Calculated properties

| crystal | case | functional | remark | result |
|---|---|---|---|---|
| fluorite-type cobalt disilicide | Cr incorporated on the Co sublattice | GGA-PBEsol | not checked against measurements | ΔE^f (hydrostatic, ΔV/V0 = -1.5%) 91 meV; ΔE^f (hydrostatic, ΔV/V0 = +1.5%) -90 meV; ΔEf at +2% biaxial strain in the (001) plane, lowest-energy defect orientation -313 meV; formation energy at -1% strain under [100] uniaxial stress relative to the unstrained crystal, energetically most favourable orientation -57 meV |
| diamond cubic silicon | Pt at an interstitial site, ground-state configuration in each charge state | HSE | - | E_f(strained) − E_f(unstrained) for q = +1 at EF = E_VBM, hydrostatic ΔV/V0 = -1.5% 139 meV; E_f(strained) − E_f(unstrained) for q = +1 at EF = E_VBM, hydrostatic ΔV/V0 = +1.5% -132 meV; ΔE_form (+1% strain, uniaxial stress ∥ [110], q = +1, EF at VBM, most stable orientation) -37 meV |